{"formula": "CpH adsorbed on bare Ir(111)", "case": "associative (non-dissociative) adsorption at 0.98 nm⁻²", "xc": "rev-vdW-DF2", "remark": "the same calculation in r2SCAN+rVV10 missed its lab check", "binding energy to the surface (negative if bound) [eV]": -2.28}
{"formula": "CH3CHCH2/MoSi2(10-11) (hexagonal phase, Si termination)", "xc": "optB88-vdW//rev-vdW-DF2", "remark": "the same calculation in rev-vdW-DF2 missed its lab check", "ΔE_ads (negative for stable adsorption) [eV]": -1.37, "formation energy (reference species: CH4(g), H2(g)) [eV]": 1.43}
{"formula": "CO adsorbed on aminated monoclinic HfO2(001), with 3.8 bridging NH2 and 3.8 bridging OH per nm²", "case": "coverage 0.95 per nm², intact", "xc": "r2SCAN+rVV10", "remark": "not checked against measurements; the surface is metastable, as it has a lower form", "binding energy to the surface (negative if bound) [eV]": -0.46}
{"formula": "SiMe3(NMe2) adsorbed on bare Ge(100), with buckled dimers (p(2×2))", "case": "associative (non-dissociative) adsorption at 0.78 nm⁻²", "xc": "ωB97M-V//r2SCAN+rVV10", "remark": "the same calculation in r2SCAN+rVV10 missed its lab check", "binding energy to the surface (negative if bound) [eV]": -1.62}